Within r2SCAN+rVV10, CaCdS2 (space group R-3m) is found to have a calculated density of 4.21 g/cm3, a decomposition energy (negative if stable) of 42 meV/atom and a cohesive energy of the solid of 4.01 eV/atom. Within r2SCAN, Zn7Ga14Ge10N32 (space group Pm) is found to have a calculated density of 5.98 g/cm3, a decomposition energy (negative if stable) of 17 meV/atom and a cohesive energy of the solid of 4.28 eV/atom. Ca2Ru2Al2B (space group I4/mmm) was studied in PBEsol, where its calculated density equals 4.35 g/cm3, its decomposition energy (negative if stable) equals 9 meV/atom and its DOS at EF equals 0.49 per eV per atom. Sc2Hf4Pd16Si7 (space group P4/mmm) was studied in LDA, where its calculated density equals 10.50 g/cm3, its decomposition energy (negative if stable) equals 40 meV/atom and its DOS at EF equals 0.40 per eV per atom. Within r2SCAN, In2Zr8N9 (space group R-3m) is found to have a calculated density of 6.95 g/cm3, a decomposition energy (negative if stable) of 40 meV/atom, a cohesive energy of the solid of 6.57 eV/atom and a DOS at EF of 0.28 per eV per atom. Sc4Zr2Nb4GeC8 (space group P2/m) was studied in r2SCAN, where its calculated density equals 5.70 g/cm3, its decomposition energy (negative if stable) equals 61 meV/atom, its cohesive energy of the solid equals 6.98 eV/atom and its DOS at EF equals 0.46 per eV per atom. Within r2SCAN, Ni13Pd5In6N4 (space group P4/mmm) is found to have a calculated density of 9.67 g/cm3, a decomposition energy (negative if stable) of 35 meV/atom, a cohesive energy of the solid of 4.30 eV/atom and a DOS at EF of 0.44 per eV per atom. HfPO3N (space group P4_1) was studied in r2SCAN, where its calculated density equals 7.73 g/cm3, its decomposition energy (negative if stable) equals 152 meV/atom and its cohesive energy of the solid equals 6.30 eV/atom. CdPd7BrF15 (space group R3) was studied in r2SCAN0, where its calculated density equals 6.38 g/cm3. Within r2SCAN+U+rVV10, copper(II) metasilicate (space group P4/m) is found to have a calculated density of 3.30 g/cm3 and a decomposition energy (negative if stable) of 69 meV/atom. Within r2SCAN, ScNiAs (space group F-43m) is found to have a calculated density of 6.10 g/cm3, a decomposition energy (negative if stable) of 7 meV/atom and a cohesive energy of the solid of 4.93 eV/atom. Within r2SCAN, Cu2MgGeSe4 (space group I-4) is found to have a calculated density of 4.95 g/cm3, a decomposition energy (negative if stable) of 25 meV/atom and a cohesive energy of the solid of 3.51 eV/atom. Experimentally, Ge3As2Te6 (trigonal, R-3m) has a density of 6.29 g/cm³ (X-ray density). Ge3As2Te6 (space group C2/m) was studied in rev-vdW-DF2, where its calculated density equals 6.11 g/cm3 and its DOS at EF equals 0.072 per eV per atom. Within r2SCAN, ZnGe2S3 (space group Amm2) is found to have a calculated density of 3.80 g/cm3 and a cohesive energy of the solid of 3.45 eV/atom. RbTe3 (space group Cmcm) was studied in r2SCAN+rVV10, where its calculated density equals 5.14 g/cm3, its decomposition energy (negative if stable) equals 109 meV/atom, its cohesive energy of the solid equals 2.54 eV/atom and its DOS at EF equals 0.42 per eV per atom. Within r2SCAN+U, CuFeO3 (space group Pnma) is found to have a calculated density of 5.36 g/cm3 and a decomposition energy (negative if stable) of 102 meV/atom.